{"compound": "NiSbSe", "space_group": "P213", "method": "MACE-MPA-0 (machine-learned potential)", "heat of formation [eV atom⁻¹]": -0.30}
{"compound": "Ga3Te2Se", "space_group": "C2/m", "method": "PBE+D3(BJ)", "heat of formation [eV atom⁻¹]": -0.39}
{"compound": "Hf3ZrCN", "space_group": "Amm2", "method": "PET-OMat-S (machine-learned potential)", "heat of formation [eV atom⁻¹]": -0.98}
{"compound": "Co3Cu3Al2", "space_group": "R-3m", "method": "SevenNet-l3i5 (machine-learned potential)", "heat of formation [eV atom⁻¹]": -0.14}
{"compound": "BaSrTiO4", "space_group": "I4mm", "method": "DFT (PBE)", "remark": "doubtful: it includes the strain energy of another functional's geometry", "heat of formation [eV atom⁻¹]": -2.98, "measured": "BaSrTiO4 (phase not stated): formation enthalpy -2276.1 kJ/mol"}
{"compound": "TaNbC2", "space_group": "R-3m", "method": "DFT (PBEsol)", "heat of formation [eV atom⁻¹]": -0.67}
{"compound": "Pb2GeSi3C3Sn3", "space_group": "Cm", "method": "r2SCAN meta-GGA", "heat of formation [eV atom⁻¹]": 0.55}
{"compound": "In6As2SbP3", "space_group": "Cm", "method": "PET-OMat-S (machine-learned potential)", "heat of formation [eV atom⁻¹]": 0.00}
{"compound": "Mg2Cd2SeTe3", "space_group": "C2", "method": "LAK", "remark": "doubtful: it includes the strain energy of another functional's geometry", "heat of formation [eV atom⁻¹]": -0.86}
{"compound": "Ga2AlInO6", "space_group": "R3", "method": "DFT (PBEsol)", "heat of formation [eV atom⁻¹]": -2.15}
{"compound": "MnS2", "space_group": "P-1", "method": "PBE+D3(BJ)", "heat of formation [eV atom⁻¹]": -0.69, "measured": "MnS2 (Pa-3): formation enthalpy -223.9 kJ/mol (298 K)"}
{"compound": "MoSeTe", "space_group": "P21/m", "system": "nanosheet, number of layers: 1", "method": "PET-MAD-S 1.6 (machine-learned potential)", "remark": "doubtful: it includes the strain energy of another functional's geometry", "heat of formation [eV atom⁻¹]": -0.51}
{"compound": "Ti3Cr2MoN6", "space_group": "P-6", "method": "AM05", "remark": "doubtful: it includes the strain energy of another functional's geometry", "heat of formation [eV atom⁻¹]": -1.13}
{"compound": "PbGe3SSe3", "space_group": "Pm", "method": "rev-vdW-DF2", "heat of formation [eV atom⁻¹]": -0.34}
{"compound": "NbSTe", "space_group": "R3m", "system": "sheet, 1 layer", "method": "DFT-LDA", "remark": "doubtful: it includes the strain energy of another functional's geometry", "heat of formation [eV atom⁻¹]": -0.76}
{"compound": "ordered Ga0.5Al0.5Bi", "space_group": "P3m1", "method": "DFT (PBE)", "remark": "doubtful: it includes the strain energy of another functional's geometry", "heat of formation [eV atom⁻¹]": 0.04}